{"compound": "tetragonal PdPt2", "space_group": "I4/mmm", "method": "DFT-PBEsol", "resistivity ρ at 300 K [uOhm cm]": 9.0}
{"compound": "cubic Ni2Sc", "space_group": "Fd-3m", "method": "DFT-PBEsol", "resistivity ρ at 300 K [uOhm cm]": 27.8}
{"compound": "tetragonal AgHfPdSi2", "space_group": "I-4m2", "system": "using the HfPdCuSi2 cell parameters", "method": "DFT-r2SCAN", "resistivity ρ at 300 K [uOhm cm]": 17.7}
{"compound": "trigonal Ge2HfN2Zr3", "space_group": "P3m1", "method": "DFT-r2SCAN", "resistivity ρ at 300 K [uOhm cm]": 23.7}